Calculated properties

| compound | case | method | remark | harmonic wavenumber [cm^-1] |
|---|---|---|---|---|
| dimerized Si(100) slab (2×1 reconstruction, one terminal H per dimer atom) | band of the symmetric Ir-O stretch of O bonded to C and Ir (mixed with the C-C stretch of CH3 bonded to C; one mode per cell) at the reacting site after the step Si-H* + Ir(acac)3 → Si-Ir(acac)2* + Hacac, A_cell = 1.2 nm² | rev-vdW-DF2 | the product may have lower forms | 470 |